[r2SCAN meta-GGA] Be2CoPd (space group P4/mmm): total magnetic moment per atom = 0.00 μB/atom
[DFT (PBE)] B4RuWY2 (space group Pmn2_1): cell volume per atom = 12.9 Å3/atom
[r2SCAN meta-GGA] NbO5V (space group Cc): largest squared coupling factor of the longitudinal thickness mode = 26.3 %, maximum longitudinal piezoelectric coefficient d_33 = 23.3 pC/N, piezoelectric coefficient e_33 along the direction of its maximum = 2.85 C/m², largest transverse piezoelectric stress coefficient e31,f of a film clamped in plane = 0.94 C/m², piezoelectric voltage coefficient g_33 along the direction of its maximum = 98.4 mV m/N, maximum piezoelectric energy-harvesting FOM (e31,f)²/(ε_0ε_r) = 3.8 GPa
[r2SCAN meta-GGA] Ba3BiO (space group Pm-3m): calculated density = 6.54 g/cm3, energy above the convex hull of competing phases = 46 meV atom⁻¹, cohesive energy = 3.95 eV per atom, density of states at the Fermi energy = 0.55 per eV per atom
[phonons alone in r²SCAN, at 300 K] ThSiH (space group Cmcm): electronic mean free path ℓ at T = 300 K calculated with r²SCAN = 7.0 nm
[HSE06 hybrid DFT] BrCl2GeTl (space group Cm): computed band gap E_g = 1.56 eV
[r²SCAN+rVV10] LaYBiO2 (space group C2/m): formation energy = -2.98 eV per atom
[r²SCAN+rVV10] AlHgS2 (space group P2_1/c): cell volume per atom = 22.7 Å3/atom
[r2SCAN meta-GGA] lanthanum oxyselenide (La2O2Se) (space group I4/mmm), temperature: 300: wave-like tunneling fraction of the lattice thermal conductivity at 300 K from the Boltzmann transport equation with r2SCAN = 2 %, r2SCAN BTE 4ph share of heat-carrying phonon scattering at T = 300 K = 14 %
[r²SCAN+D4] MoO7PoTe (space group P3m1): formation energy = -1.45 eV per atom
[r²SCAN+rVV10] Br3InNa2 (space group P4/nmm): cell volume per atom = 28.6 Å3/atom
[r2SCAN meta-GGA] Hg2WO4 (space group C2/c): cell volume per atom = 21.0 Å3/atom
[r2SCAN meta-GGA] Ni2P2ScV (space group P2_1/m): formation energy = -1.02 eV per atom
[r2SCAN meta-GGA] Ca2NbO6Sc (space group R3): cell volume per atom = 12.5 Å3/atom
[time-dependent LDA] cesium bisulfide (CsHS) (space group P4mm): energy loss at the strongest EEL peak by time-dependent density functional theory = 21.1 eV
[r2SCAN meta-GGA] AsNa2PZn2 (space group P4mm): cell volume per atom = 19.4 Å3/atom